Simulation summary

| Formula | Symmetry | System | Theory | Remark | Result |
|---|---|---|---|---|---|
| NaCuHgSiS4 | I-4, No. 82 | - | PET-OMat-S+D3(BJ) (machine-learned potential) | - | Voigt–Reuss–Hill shear modulus 16.45 GPa; VRH Young's modulus 45.11 GPa; elastic stiffness coefficient c11 75.27 GPa; elastic stiffness coefficient c12 50.78 GPa; elastic stiffness coefficient c13 50.45 GPa; elastic stiffness coefficient c33 72.56 GPa |
| C22H24Se4 | P-1, No. 2 | same cell size and shape as C22H24S4 | rVV10 | - | minimum optical phonon frequency ω_min at the Γ point (imaginary modes negative) -26.17 cm-1 |
| Mg2LaAs2 | P-3m1, No. 164 | +4.5% (0001) biaxial strain | LDA (VWN) | - | mean density of states in a window of roughly ±0.2 eV centred on EF 0.478 states/eV per atom |
| Ag2MgZrSeS3 | Pm, No. 6 | - | DFT-LDA | doubtful | orientationally averaged effective hole mass (harmonic average) 0.443 m₀ |
| YPt2Zn3 | P6/mmm | - | DFT (PBEsol) | - | formation energy from the elements -0.73 eV per atom |
| Sc2RuAu | P4/mmm, No. 123 | - | DFT (r2SCAN) | - | volume per atom 17.8 Å3/atom |
| LaInHgS3 | Cmcm | -0.5% uniaxial strain along [100] | DFT (PBEsol) | - | calculated minimum direct band gap 0.929 eV |
| Pb2H2Cl4 | P21/c, No. 14 | - | rVV10 | without LO-TO splitting | ω_max(Γ) 2151 cm-1 |
| Ta3Y2S6 | R32, No. 155 | same cell size and shape as Ta3In2S6 | AM05 | - | mean density of states in a window of roughly ±0.4 eV centred on EF 0.564 states/eV per atom |
| SbNSe | P21/c, No. 14 | +2% biaxial (001) strain at constant perpendicular cell length | r2SCAN+D3(BJ) | - | orientationally averaged effective hole mass (harmonic average) 0.330 m₀ |
| La2Mn3ZnSn4 | P-4m2, No. 115 | - | WC | not the ground state; doubtful: it includes the strain energy of another functional's geometry | formation energy from the elements -0.25 eV per atom |
| FeCo2Ni | P2/m | - | DFT-LDA | - | magnetic moment 1.51 μB/atom |
| V3S2Te4 | P3m1, No. 156 | - | rev-vdW-DF2 | - | mean density of states in a window of roughly ±0.2 eV centred on EF 0.876 states/eV per atom; spin polarisation in the vicinity of the Fermi level -9.66 %; largest atomic spin magnetic moment 0.704 Bohr magnetons |
| ordered Ga0.4Al0.6As | Cm, No. 8 | - | DFT (PBEsol) | - | formation energy from the elements -0.38 eV per atom |
| NiAg3 | P63/mmc, No. 194 | - | SevenNet-l3i5 (machine-learned potential) | - | bulk modulus 124 GPa |
| C4H9P7 | P21/m, No. 11 | - | rVV10 | - | orientationally averaged effective hole mass (harmonic average) 1.559 m₀ |
| BAl6P2As5 | Imm2, No. 44 | - | hybrid DFT (HSE06) | - | calculated minimum direct band gap 1.451 eV |
| Cr3Re4 | I4/mmm, No. 139 | - | DFT (r2SCAN) | - | formation energy from the elements 0.16 eV per atom |
| LaAlS3 | R-3c, No. 167 | [1-100] axis strained uniaxially by +3% | hybrid DFT (HSE06) | doubtful: the cells may differ in a second way, such as a distortion that only some of them made, so their differences needn't come from the stated change | calculated minimum direct band gap 2.205 eV |
| In3S4 | C2/m, No. 12 | - | hybrid DFT (HSE06) | - | minimum optical phonon frequency ω_min at the Γ point (imaginary modes negative) 58.47 cm-1 |
| Ba2ZnAsBi | P21/m, No. 11 | -3% (010) biaxial strain | hybrid DFT (HSE06) | - | volume per atom 34.8 Å3/atom |
| W3Au | Pm-3n, No. 223 | [111] axis strained uniaxially by -0.8% | hybrid DFT (HSE06) | - | volume per atom 16.0 Å3/atom |
| PdPtNiTe6 | P312, No. 149 | - | MS-B86bl | doubtful: it includes the strain energy of another functional's geometry | formation energy from the elements -0.37 eV per atom |
| Sr2Zn3Al5 | P-4m2, No. 115 | - | PBEsol+D3(BJ) | - | calculated band gap 0.00 eV |